First-principles data

PBE0@PBE predicts that zinc blende gallium(III) nitride (110) (F-43m) (8.0 Å film) has an ionization potential (IP) of 7.01 eV. In experiments on GaN (P63mc), the ionisation energy is 7.5 eV (p-type; sum of electron affinity and band gap).
SevenNet-0 (machine-learned potential) gives MnCoPdNi (110) (Pmm2) (6.5 Å film) a γ_surf of 1.19 J/m².
r²SCAN predicts that 211 MAX phase Zr2AlC (11-20) (6.6 Å film) has a work function φ of 2.96 eV.
PW91 gives ordered Ge0.25Si0.75O2 (Pmmm) (remark: doubtful: it includes the strain energy of another functional's geometry) an enthalpy of formation of -2.32 eV/atom.
r²SCAN gives ZrCuSiAs (P4/nmm) a density of electronic states g(E) within roughly 0.4 eV on either side of the Fermi level of 0.168 states/eV per atom.
GGA-PBEsol predicts that a neutral vacant zirconium site in ordered Zr0.5Ti0.5Si (Pmn21) (32-atom cell) has a density of electronic states g(E) within roughly 0.4 eV on either side of the Fermi level of 0.469 states/eV per atom.
SevenNet-l3i5 (machine-learned potential) gives Tl3AsSe2S (Cm) a V/N of 31.2 Å3/atom.
r2SCAN+rVV10 gives Ca2FeO3Cl (P4/nmm) a net spin moment of 0.67 μB/atom.
GGA-PBE gives Hf substituting for Nb (site 2 of 2) in TaNb3C4 (P-6m2) (1 in 12) a density of electronic states g(E) within roughly 0.4 eV on either side of the Fermi level of 0.375 states/eV per atom.
r²SCAN gives fcc metallic rhodium (111) (4.4 Å film) (remark: doubtful) a density of electronic states g(E) within roughly 0.2 eV on either side of the Fermi level of 1.752 states/eV per atom.
r²SCAN gives In4GaAs2Bi3 (100) (I-4m2) (6.9 Å film) a work function φ of 4.27 eV.
HSE predicts that GaBP2 (P-4m2) has a calculated energy band gap of 1.10 eV.
GGA-PBEsol predicts that zinc antimonate (001) (P42/mnm) (9.3 Å film) has an ionization potential (IP) of 7.34 eV.
PBE+D3(BJ) gives an arsenic atom occupying a sulfur lattice site (next to 3 Mo) in MoZrS4 (P-6m2) (1 in 16) a density of electronic states g(E) within roughly 0.4 eV on either side of the Fermi level of 0.290 states/eV per atom.
SevenNet-l3i5 (machine-learned potential) predicts that ordered BeZn0.5Cd0.5Se1.5Te0.5 (Pmm2) has an enthalpy of formation of -0.61 eV/atom.
PBEsol+D3(BJ) predicts that a neutral vacant zinc site in Mg2ZnO3 (P-3m1) (24-atom cell) has a calculated largest eigenvalue gap in the neighborhood of the Fermi level of 3.462 eV and a calculated energy separation between the highest filled and lowest empty states of 0.000 eV.